DFT results

HSE gives trigonal cadmium platinum fluoride (CdPtF6) (space group P-31c) a theoretical band gap Eg of 4.4 eV.